wurtzite GaN (space group P63mc), Ca on Ga's site next to interstitial H, charge +1, spin 1/2, about C1 symmetry, nucleus: Ga with 4 N at 1.93 to 1.96 Å, 1.96 Å from the atom with the most spin by DD-PBE0 on HSE06 geometries -> quadrupole coupling eQVzz/h of ⁶⁹Ga 20.7 MHz, net spin on the atom (in its Voronoi cell) -0.007 electrons
beta-gallium oxide (space group C2/m), Ga vacancy neighboring a Ca-for-Ga substitution (VGa–CaGa), charge -1, spin 1/2, on the Ga site with 4 O at a mean 1.84 Å and the Ga site with 6 O at a mean 2.00 Å, about C1 symmetry, nucleus: Ga with 6 O at 1.93 to 2.18 Å, 2.18 Å from the atom with the most spin by DFT-HSE06 -> quadrupole coupling eQVzz/h of ⁶⁹Ga 22.4 MHz, field-gradient asymmetry η 0.56, net spin on the atom (in its Voronoi cell) 0.002 electrons, net s spin on the atom (in its PAW sphere) -0.001 electrons, net d spin on the atom (in its PAW sphere) 0.002 electrons